Computed values

Compound  System  Theory  Remark  Zn 2p3/2 binding energy (referenced to the vacuum level of the adsorbate-free surface, calibrated to one measured line) [eV]
bare wurtzite ZnO(10$\bar{1}$0) surface  surface Zn atom (bonded to H and 2 O; 0.3 Å above the adsorbate-free surface's top heavy atom) beside reacted Si2H6 (split into H4Si2 (on O and Zn) and 2 × H (on Zn)), coverage = 0.75/nm2  r²SCAN ΔSCF on r²SCAN+rVV10 geometries  its lab check passed, but had no case like this; its calibration, in a metal, may not carry over; other products may be lower  1026.56